First-principles data

At the HSE06 level, Tl3Lu2CuCd3Zn3Mn2S13 in Cm shows a calculated least direct gap of 1.17 eV. At the r2SCAN level, Hf2Sn4Ta2O13 in P1 shows a calculated least direct gap of 2.15 eV. According to r2SCANh, LiRhS2 in R-3m has a calculated least direct gap of 2.05 eV, a density of 4.56 g/cm³ and an energy above competing phases of 47 meV/atom. At the HSE06 level, KLiO$_2$ in C2/m shows a calculated least direct gap of 4.46 eV. According to r2SCAN, FMn$_2$N in I4$_1$/amd has a calculated least direct gap of 1.50 eV. At the r2SCAN+U level, SrMnWO6 in P21/c shows a calculated least direct gap of 2.10 eV. According to HSE06, HfO$_6$V$_4$ in Pnma has a calculated least direct gap of 3.43 eV, a density of 6.63 g/cm³ and an energy above competing phases of 31 meV/atom. According to r2SCANh, Sr4Ga6O9Cl8 in R-3 has a calculated least direct gap of 4.24 eV, a calculated band gap with spin-orbit coupling of 3.96 eV, a density of 4.13 g/cm³ and an energy above competing phases of 51 meV/atom. At the HSE06 level, CoLi$_2$O$_2$ in P-3m1 shows a calculated least direct gap of 4.51 eV, a density of 4.10 g/cm³ and an energy above competing phases of 18 meV/atom. According to r2SCAN+rVV10, BAsO3Se in P21 has a calculated least direct gap of 1.22 eV. At the r2SCAN+U level, MoO$_4$P in Cmcm shows a calculated least direct gap of 3.81 eV. According to HSE06, Cd$_2$InNaS$_4$ in R32 has a calculated least direct gap of 2.54 eV and a calculated band gap with spin-orbit coupling of 2.54 eV. According to HSE06, NpO$_4$Zr in I4$_1$/amd has a calculated least direct gap of 3.24 eV, a density of 9.03 g/cm³ and an energy above competing phases of 70 meV/atom. At the r2SCANh level, K2NiF4-type Ba$_2$O$_4$Zr shows a calculated least direct gap of 4.64 eV, a density of 6.05 g/cm³ and an energy above competing phases of -9 meV/atom. At the HSE06 level, AlGaInMnO$_6$ in Pna2$_1$ shows a calculated least direct gap of 3.16 eV. At the HSE06 level, Ca2Al5F19 in P-1 shows a calculated least direct gap of 9.71 eV.